PBEsol run on SrAgTeF (P4/nmm), (100) surface, 8.6 Å film finished: calculated minimum vertical band gap = 0.819 eV
HSE06 run on monoclinic SnRhTe (P21/c), (110) surface plane, 8.8 Å film finished: calculated minimum vertical band gap = 0.434 eV
HISS+SOC run on La2AsSb (P4/mmm), (110) surface, 12.6 Å film (remark: doubtful: the gap is so narrow that the bands may be crossed or inverted) finished: calculated minimum vertical band gap = 0.035 eV
HSE06 run on cubic RhKCs2Cl6 (Fm-3m), (110) surface plane, 11.2 Å film finished: calculated minimum vertical band gap = 3.050 eV
rVV10 run on monoclinic Pt3HfSe8 (C2/m), two-dimensional crystal, 1 layer finished: calculated minimum vertical band gap = 0.816 eV
HSE12 run on Mg2SeI2 (R-3m), sheet, 3 layers finished: calculated minimum vertical band gap = 4.237 eV
HSE06 run on trigonal Sn2SrTe3 (P-3m1), (11-20) surface plane, 4.5 Å film finished: calculated minimum vertical band gap = 2.321 eV
HSEsol run on monoclinic Zn3Mg2SSe4 (Cm) finished: calculated minimum vertical band gap = 2.737 eV, m_h* (harmonic average over directions) = 0.438 mₑ